First-principles data

Compound & Symmetry & Case & Functional & Remark & Result \\
\hline
Pb2ZrTiO6 & R3m & Cr_{i} defect & DD-RSH-CAM & a lower state may be missing; less sure for a partly filled d or f shell; a charge may not be stable; an unsure finite-size correction; this method missed its lab check & E(6+/4+) - E_VBM 0.13 eV; E_CBM - E(6+/4+) 4.26 eV \\
Al3Sc & Pm-3m & suspended (100)-oriented film, 0.61 nm in thickness,, 3 atomic layers, Al-terminated on both sides, ordered Cl adlayer of 6 atoms/nm² on the top surface & RPBE on rescaled r2SCAN geometries & not checked against measurements & adsorption energy per Cl atom relative to ½ Cl2 (negative = bound, no ZPE) -2.18 eV \\
gaseous MoCl4(OEt)⁻ & - & triplet, anion of: tetrachloro(ethoxo)molybdenum & PBE0-D3(BJ)//ωB97X-D3(BJ) & the singlet is spin-contaminated, so the true gap is probably about twice this & S–T gap E_singlet − E_triplet (without ZPVE) 0.35 eV \\
180° (010) wall between ferroelectric domains of Pca21 orthorhombic HfO2 & - & with the tetragonal pattern reversed and the polar layers in register, which is locally Pbca, strained across the polar axis by -3% along a and 0% along b & r²SCAN & not checked against measurements; a lower form on the path isn't counted & DW energy -52.4 mJ/m²; wall-migration energy barrier for a single step of the entire wall, with O moving across the cation plane 254.8 mJ/m² \\
NiCp(NO) adsorbed on Ni/Si-terminated NiSi(010) (axes b < a < c) & - & - & detailed balance with unit sticking on r2SCAN+rVV10//rev-vdW-DF2 & the same calculation in rev-vdW-DF2 missed its lab check on binding energies & log10 of the rate constant for desorption in s⁻¹ at 200 °C -17.5; log10 of the rate constant for desorption in s⁻¹ at 300 °C -11.4; log10 of the rate constant for desorption in s⁻¹ at 400 °C -7.2 \\
BAs & F-43m & substitutional Al solute on the B site at a coherent (111) twin boundary, rotational twin, charge state 0 & r2SCAN (VASP) & - & defect relaxation volume away from the fault, in the bulk-like region 16.8 Å³ \\
gaseous Rh(acac)(cod) & - & name: (acetylacetonato)(1,5-cyclooctadiene)rhodium & ωB97M-V without VV10//ωB97X-D3(BJ) & not checked against measurements & static electronic polarizability (αxx + αyy + αzz)/3 28.9 Å³ \\
1H-WSe2 monolayer, free-standing, with two side-by-side Se vacancies in the upper Se plane and one W atom & - & adsorbed from above & r2SCAN+rVV10 & - & W Bader charge 0.34 e; local magnetic moment on the W atom from Hirshfeld partitioning 0.00 Bohr magnetons; total spin magnetic moment 0 Bohr magnetons; d(W-W)_min 2.39 Å; shortest W-Se distance 2.58 Å \\